Calculated properties

Formula & Symmetry & Case & Method & Remark & Lattice thermal conductivity at 300 K (1e21 defects/cm³) [W/(m K)] \\
\hline
3C-SiC & F-43m, cubic & rhodium at the carbon position, charge +1, no free-carrier scattering & HSE06 (partly with r2SCAN force constants) + T-matrix and Boltzmann transport & the same calculation in r2SCAN missed its lab check on dopants that give free carriers; the defect's scattering is probably a little low; may not be converged in the phonon mesh; rough, as it's largely extrapolated to long waves; from a small supercell, whose images affect the defect strongly & 59.6 \\